Formula, Case, Functional, Remark, Vertical level above valence band of Si (charge +2 to +1) [eV], Relaxation energy after the vertical transition (charge +2 to +1) [eV], Vertical level above valence band of Si (charge +1 to +2) [eV], Relaxation energy after the vertical transition (charge +1 to +2) [eV], Mass-weighted displacement ΔQ between the charge states (+2/+1) [amu^½ Å]
an O vacancy near the interface of HfO2/SiO2 on Si(110), "1.2 Å into the amorphous SiO2 from interface 1, the upper (110) face of Si against SiO2, at a site bonded to 2 Si", HSE06 hybrid DFT, one site in one model; a metastable level; not converged with the cell's size; this method missed its lab check, 0.45, 0.25, -0.07, 0.27, 2.8